First-principles data

An O atom (bonded to 2 In and 1 Zn; 3.16 Å from the defect) at interstitial H (charge -1; as a hydroxyl; nearest metals In at 2.5 Å, Zn at 2.5 Å, In at 2.6 Å, In at 2.6 Å and Zn at 2.7 Å) in a-InGaZnO (In:Ga:Zn = 2:1:1) was studied in DFT-r2SCAN (remark: such values missed their lab check; a learned potential made the glass; metals trap two of the electrons, and in HSE06 such forms are almost never as stable as charge +1), where its ¹⁷O C_Q equals 3.97 MHz and its asymmetry ηQ of the quadrupole coupling tensor equals 0.59. Within LAK on r2SCAN geometries, a Zn atom (neighbours O at 1.91, 1.97, 1.97 and 2.02 Å; nearest metal Zn at 2.74 Å; 4.38 Å from the defect) at an O vacancy (charge +1; the missing O was bonded to 2 Ga and 1 Zn; nearest metals Ga at 1.7 Å, Ga at 1.7 Å, Zn at 2.2 Å, Zn at 2.7 Å and Zn at 3.6 Å) in amorphous Ga-Zn mixed oxide with a molar Ga-to-Zn ratio of 1:2 (remark: not checked against measurements; a learned potential made the glass; the isotropic part lacks core polarization; this form is never the stable one in HSE06) is found to have a ⁶⁷Zn isotropic hf coupling of 5.0 MHz, a principal ⁶⁷Zn hyperfine coupling constant of smallest magnitude of 4.1 MHz, a ⁶⁷Zn hyperfine coupling Ayy (intermediate-magnitude principal value) of 4.2 MHz and a principal ⁶⁷Zn HFCC (largest in magnitude) of 6.8 MHz. Within PBEsol on HSE06 geometries, Mn at the Ga position (Mn(Ga)) in ZnGaInO₄ (space group P2/m, No. 10) (Ga and Zn ordered in rows, charge +1, spin 3/2, about Cs symmetry, nucleus: In with 6 O at 2.13 to 2.26 Å, 3.62 Å from the atom with the most spin, mean of 2 alike) (remark: the sign means little, as η is near 1) is found to have a CQ(¹¹⁵In) of -155 MHz. a neutral Sc atom interacting with a neutral Os atom in vacuum (lowest state found, referenced to the free atoms) was studied in scalar-relativistic CCSD(T) (remark: not checked against measurements; lacks spin-orbit coupling, which matters here; less sure, as one determinant describes the pair poorly), where its E_int at R = 2 Å equals -3.204 eV.